Bi2 Ga1 In1 O6 (P-6m2); SevenNet-0 (machine-learned potential); wavenumber of the lowest-lying optical phonon at the Brillouin zone centre (negative if imaginary) 45.72 cm⁻¹
Ru5 Ta4 Ti1 (P4/mmm); PET-OMAD-S (machine-learned potential); wavenumber of the lowest-lying optical phonon at the Brillouin zone centre (negative if imaginary) 45.73 cm⁻¹
Ca1 P2 Zn2 (P-3m1); GGA-PBEsol; wavenumber of the lowest-lying optical phonon at the Brillouin zone centre (negative if imaginary) 88.89 cm⁻¹
Fe5 Mn3 (Cmm2); MEAM (force field); wavenumber of the lowest-lying optical phonon at the Brillouin zone centre (negative if imaginary) 39.89 cm⁻¹
Na2 Nb1 O6 Ta1 (C2); SevenNet-l3i5 (machine-learned potential); wavenumber of the lowest-lying optical phonon at the Brillouin zone centre (negative if imaginary) 54.00 cm⁻¹
S1 Se3 Sn1 Ti1, 2D sheet, uniaxial strain of -2% parallel to the shortest primitive vector; PET-OMAD-S (machine-learned potential); wavenumber of the lowest-lying optical phonon at the Brillouin zone centre (negative if imaginary) 50.92 cm⁻¹
Cd1 O2 Zn1 (R3m), (0001) in-plane biaxial strain of -1%; PET-OMat-S (machine-learned potential); wavenumber of the lowest-lying optical phonon at the Brillouin zone centre (negative if imaginary) 63.85 cm⁻¹
O6 Si2 Ti1 (C222); GGA-PBE; wavenumber of the lowest-lying optical phonon at the Brillouin zone centre (negative if imaginary) -48.37 cm⁻¹; one-third of the trace of the high-frequency dielectric tensor 2.759
Al1 As1 In2 Sb2 (Imm2), (001) in-plane biaxial strain of -1.5%; SevenNet-0 (machine-learned potential); wavenumber of the lowest-lying optical phonon at the Brillouin zone centre (negative if imaginary) 43.65 cm⁻¹
chalcopyrite copper indium selenide; PBE+D4; wavenumber of the lowest-lying optical phonon at the Brillouin zone centre (negative if imaginary) 62.14 cm⁻¹
CuPt-ordered In2PAs (R3m), +1% [0001] uniaxial strain, lateral dimensions fixed; GFN1-xTB (tight binding); wavenumber of the lowest-lying optical phonon at the Brillouin zone centre (negative if imaginary) 31.62 cm⁻¹
Fe1 N2 Rb1 Sc1 (P-4m2); MACE-MPA-0 (machine-learned potential) (remark: not the ground state); wavenumber of the lowest-lying optical phonon at the Brillouin zone centre (negative if imaginary) 39.23 cm⁻¹
lutetium orthoniobate (I41/amd); PET-OMAD-S (machine-learned potential); wavenumber of the lowest-lying optical phonon at the Brillouin zone centre (negative if imaginary) -68.03 cm⁻¹
Mo2Se3Te (P3m1), -1% biaxial strain in the (0001) plane; PBE+D3(BJ); wavenumber of the lowest-lying optical phonon at the Brillouin zone centre (negative if imaginary) 31.22 cm⁻¹
Hf1 Ni1 Si1 (F-43m), P = 16 GPa; PET-OMat-S+D3(BJ) (machine-learned potential); wavenumber of the lowest-lying optical phonon at the Brillouin zone centre (negative if imaginary) 284.3 cm⁻¹
1T-titanium(IV) selenide, (0001) in-plane biaxial strain of +3%; DFT-LDA; wavenumber of the lowest-lying optical phonon at the Brillouin zone centre (negative if imaginary) 141.8 cm⁻¹
B1 gallium mononitride, (001) in-plane biaxial strain of -4.5%; DFT-LDA; wavenumber of the lowest-lying optical phonon at the Brillouin zone centre (negative if imaginary) -248.7 cm⁻¹
NaSnSb (P4/nmm); GGA-PBEsol; wavenumber of the lowest-lying optical phonon at the Brillouin zone centre (negative if imaginary) 45.63 cm⁻¹
Cd1 Mg3 O6 Zn2 (Cm); SevenNet-0 (machine-learned potential); wavenumber of the lowest-lying optical phonon at the Brillouin zone centre (negative if imaginary) 72.33 cm⁻¹
Se1 Te1 W1, 2D sheet; PET-OMat-S (machine-learned potential); wavenumber of the lowest-lying optical phonon at the Brillouin zone centre (negative if imaginary) 136.1 cm⁻¹
Li2 Pb1 Sn1 (P4/mmm), [110] axis strained uniaxially by +3%; GGA-PBE; wavenumber of the lowest-lying optical phonon at the Brillouin zone centre (negative if imaginary) 12.79 cm⁻¹
Cu2S (P43212), +0.5% uniaxial strain along [110]; r²SCAN; wavenumber of the lowest-lying optical phonon at the Brillouin zone centre (negative if imaginary) 51.67 cm⁻¹
HfWN (P31m); SevenNet-0 (machine-learned potential); wavenumber of the lowest-lying optical phonon at the Brillouin zone centre (negative if imaginary) 66.82 cm⁻¹
CaH12O6Br2 (P321), +1% uniaxial strain along [0001], other dimensions held; GGA-PBEsol; wavenumber of the lowest-lying optical phonon at the Brillouin zone centre (negative if imaginary) 62.69 cm⁻¹; one-third of the trace of the high-frequency dielectric tensor 2.730; orientationally averaged refractive index in the long-wavelength limit 1.652; birefringence (ne − no) -0.053
Al1 Li2 Ru1 (F-43m); r²SCAN; wavenumber of the lowest-lying optical phonon at the Brillouin zone centre (negative if imaginary) 251.3 cm⁻¹
4H-germanium, (10-10) in-plane biaxial strain of +3%; GGA-PBEsol (remark: doubtful: the k-mesh, or the interpolation on it, may be too coarse); wavenumber of the lowest-lying optical phonon at the Brillouin zone centre (negative if imaginary) 47.54 cm⁻¹
As4 Ge3 (I-43d), +1.6% (001) biaxial strain, out-of-plane dimension fixed; SevenNet-l3i5+D3(BJ) (machine-learned potential); wavenumber of the lowest-lying optical phonon at the Brillouin zone centre (negative if imaginary) 32.16 cm⁻¹
Al2 Pt1 Rh1 (P4/mmm), (001) in-plane biaxial strain of -1.5%; PET-MAD-S 1.6 (machine-learned potential); wavenumber of the lowest-lying optical phonon at the Brillouin zone centre (negative if imaginary) 96.61 cm⁻¹
Cr1 Fe1 S1 Te1 (P3m1); SevenNet-l3i5 (machine-learned potential) (remark: doubtful: it relaxed to a cell whose proportions differ from the given one's by over 8%); wavenumber of the lowest-lying optical phonon at the Brillouin zone centre (negative if imaginary) 116.7 cm⁻¹
SnO2 (C2221); PET-OMAD-S (machine-learned potential); wavenumber of the lowest-lying optical phonon at the Brillouin zone centre (negative if imaginary) -88.27 cm⁻¹
Mo1 S1 Se1, 2D sheet, biaxial in-plane strain ε = +1%; r²SCAN; wavenumber of the lowest-lying optical phonon at the Brillouin zone centre (negative if imaginary) 204.8 cm⁻¹
Pt1 Si1 Ti1 (Pnma), (001) in-plane biaxial strain of -4.5%; r²SCAN; wavenumber of the lowest-lying optical phonon at the Brillouin zone centre (negative if imaginary) 88.37 cm⁻¹